Calculations on the (11-20) surface of GaAlO3 (R-3) (9.9 Å film) with DFT-PBE yield an E_vac − E_CBM of 4.9 eV.

With DFT-PBEsol, we obtain for a (001) slab of rock-salt lead telluride (thickness t = 12.9 Å) (remark: doubtful: the k-points may have missed a band edge, or a crossing of bands) an E_vac − E_CBM of 3.6 eV. Experimentally, PbTe (Fm-3m) has an electron affinity of 4.7 eV.

Calculations on a (0001) slab of ilmenite cadmium metastannate (R-3) (thickness t = 9.9 Å) with DFT-PBE yield an E_vac − E_CBM of 4.4 eV.

Calculations on a (001) slab of monoclinic GaO3Y (C2/m) (thickness t = 18.1 Å) with DFT-PBEsol yield an E_vac − E_CBM of 5.0 eV.

Calculations on the (110) surface of Pb4TeSSe2 (P4mm) (12.3 Å film) with DFT-PBEsol yield an E_vac − E_CBM of 3.7 eV.

With revPBE+D3(BJ), we obtain for a sheet of β-GaS (P63/mmc) (1 layer) an E_vac − E_CBM of 3.6 eV.

With PBE+rVV10L, we obtain for a two-dimensional crystal of rhombohedral Al2SSe (R3m) (2-layer) (remark: doubtful) an E_vac − E_CBM of 4.1 eV.

With DFT-HSE06, we obtain for a sheet of InGaSe2 an E_vac − E_CBM of 3.7 eV.

With DFT-PBEsol, we obtain for a (110) slab of tetragonal Pb3S2Se (I4/mmm) (thickness t = 9.0 Å) an E_vac − E_CBM of 3.6 eV.

With DFT-PBEsol, we obtain for a (10-10) slab of rhombohedral CdPbS2 (R-3m) (thickness t = 6.9 Å) an E_vac − E_CBM of 4.3 eV.

With DFT-r2SCAN, we obtain for a sheet of In2SeS (remark: doubtful) an E_vac − E_CBM of 4.5 eV.

With DFT-PBE, we obtain for the (110) surface of CsCl-type CsI (Pm-3m) (16.5 Å film) an E_vac − E_CBM of 1.6 eV. As measured, CsI (Pm-3m) has an electron affinity of 0.1 eV.

Calculations on a (11-20) slab of trigonal Al2AsSb (P3m1) (thickness t = 12.5 Å) with DFT-HSE06 yield an E_vac − E_CBM of 3.7 eV.

Calculations on a (11-20) slab of rhombohedral Al3As5Ga2 (R3m) (thickness t = 8.1 Å) with DFT-PBE yield an E_vac − E_CBM of 4.1 eV.

With DFT-PBEsol, we obtain for a sheet of GaSe an E_vac − E_CBM of 3.8 eV.

With DFT (LDA), we obtain for a two-dimensional crystal of BiSb3Te6 an E_vac − E_CBM of 4.5 eV.